DFT results

Compound	Case	Theory	Lowest ω_opt(Γ) (< 0 if imaginary) [cm⁻¹]
rocksaline MgMoN₂	(101̄0) biaxial strain, ε∥ = +4.5%, ε⊥ = 0	PET-OMAD-S (machine-learned potential)	95.73